Computed values

r2SCAN+rVV10//rev-vdW-DF2 predicts that the reaction Al(Me-amd)* → Al* + Me-amd* on Al-terminated θ-CuAl2(001) precovered with 8.2 N per nm² (1.46 nm² cell, Me-amd: N,N'-dimethylacetamidinate) (remark: the same calculation in rev-vdW-DF2 missed its lab check on clean surfaces' barriers; the surface itself rearranges; the saddle has no imaginary mode on a rigid slab; the search may have missed a lower arrangement of the layer; may include a further rebuilding of the surface; the barrier may be too low, as DFT didn't follow the whole path; DFT didn't follow the whole path) has an activation energy from the adsorbed reactant of 1.16 eV.

optB88-vdW//rev-vdW-DF2 predicts that hydrogen loss from adsorbed CH₂ (CH₂* → CH* + H*) on the Mo/Si-terminated (110) slab of tetragonal MoSi₂ (remark: the same calculation in rev-vdW-DF2 missed its lab check) has an activation energy from the adsorbed reactant of 0.18 eV.

r2SCAN+rVV10//rev-vdW-DF2 predicts that SiCl₂(ads) → SiCl(ads) + Cl(ads) on Ni-terminated δ-Ni₂Si(100) (axes b < a < c) (remark: the same calculation in rev-vdW-DF2 missed its lab check) has an activation energy from the adsorbed reactant of 0.17 eV and an apparent activation barrier, referenced to the gas-phase reactant of -3.04 eV.

RPBE//rev-vdW-DF2 gives CH₂* → CH* + H* on Hf/N-terminated HfN(100) (remark: the program warned about an electronic state) an activation energy from the adsorbed reactant of 1.83 eV.

RPBE//rev-vdW-DF2 predicts that the reaction ScHCp2* → ScCp2* + H* on Al/Sc-terminated Al3Sc(111) has an activation energy from the adsorbed reactant of 0.06 eV.

optB88-vdW//rev-vdW-DF2 gives the dissociation step *CH₂C(O)CHCO → *CH₂C(CH)O + *CO on the (0001) facet of Ru (remark: the same calculation in rev-vdW-DF2 missed its lab check) an activation energy from the adsorbed reactant of 0.96 eV.

optB88-vdW//rev-vdW-DF2 gives N₂H₄* dissociation to 2 NH₂* on Mo(110) pre-covered with 10.7 O atoms/nm² (periodic surface cell of 1.12 square nanometres) (remark: the same calculation in rev-vdW-DF2 missed its lab check on clean surfaces' barriers; the layer has a lower arrangement that the search missed) an activation energy from the adsorbed reactant of 0.85 eV, a transition-state energy relative to the separately adsorbed products of 3.14 eV and a ΔETS relative to the clean surface (gas-phase reference for both) of 0.36 eV.

RPBE//rev-vdW-DF2 gives surface decomposition of CH₃NH* to CH₂NH* + H* on the Al termination of Al₃Ti(110) an activation energy from the adsorbed reactant of 1.73 eV.

rev-vdW-DF2 gives SiF(a) → F(a) + Si(a) on the Mo₃Si(110) surface terminated by Si (remark: this method missed its lab check) an activation energy from the adsorbed reactant of 0.49 eV.

optB88-vdW//rev-vdW-DF2 predicts that AlClF* → AlCl* + F* on Al/Ir-terminated IrAl(110) (remark: the same calculation in rev-vdW-DF2 missed its lab check) has an activation energy from the adsorbed reactant of 1.04 eV.

RPBE//rev-vdW-DF2 predicts that the reaction HCHO* → CH2* + O* on Al-terminated Al3Ta(110) has an activation energy from the adsorbed reactant of 0.25 eV and an apparent activation barrier, referenced to the gas-phase reactant of -0.61 eV.

RPBE//rev-vdW-DF2 gives the surface reaction Ti(CH₂)Cl₃_ads → TiCl₃_ads + CH₂_ads at the N/Ti-terminated (100) surface of TiN (remark: an earlier saddle may be higher) an activation energy from the adsorbed reactant of 2.10 eV.